We ran r2SCAN on the B-B pair (interstitial B) in Cu in Fm-3m, #225 (supercell with 108 lattice sites) (remark: not checked against measurements; the lone B has another site of nearly the same energy; the interaction reaches far, so further shells and periodic images may matter) and found that its Eb of the most stable configuration found (Eb > 0 for attraction) is 0.363 eV.